DFT results

AgLiH2O2 (Pm), at 8 GPa by RPBE => DOS within ~0.2 eV of EF 0.018 states/eV per atom
ZrTiPt2Si4 (Pm), +1.5% biaxial strain in the (010) plane, other dimensions held by MS2 => DOS within ~0.2 eV of EF 0.346 states/eV per atom
La2ScFeO6 (P4/mmm) by GGA-PBE => DOS within ~0.2 eV of EF 0.397 states/eV per atom, spin polarization P close to the Fermi level -78.81 %, highest spin moment of any atom 2.033 μ_B
TiCrC2 (P4/mmm), on the lattice of TiNbC2 by GGA-PBEsol => DOS within ~0.2 eV of EF 0.681 states/eV per atom, mean Fermi velocity ⟨vF⟩ 2.406 10⁵ m/s, spin polarization P close to the Fermi level 62.32 %, highest spin moment of any atom 1.574 μ_B
LiAlPI (P63mc), -2% biaxial strain in the (0001) plane by PBE+D3 (remark: doubtful) => DOS within ~0.2 eV of EF 0.153 states/eV per atom
Co2Ag2In3Al3 (Pm), -3% biaxial strain in the (001) plane by GGA-PBEsol (remark: doubtful) => DOS within ~0.2 eV of EF 0.338 states/eV per atom, total energy per atom referenced to zero strain 15.04 meV per atom
copper gallium oxide (CuGaO2) (R3m), +3% biaxial strain in the (0001) plane by GGA-PBEsol (remark: doubtful: the average over energy may be far from the value at the Fermi level itself, and can even change the other way) => DOS within ~0.2 eV of EF 0.360 states/eV per atom
Pb3Si2C3 (P3m1), on the lattice of Ge3Si2C3 by r2SCAN+rVV10 => DOS within ~0.2 eV of EF 0.149 states/eV per atom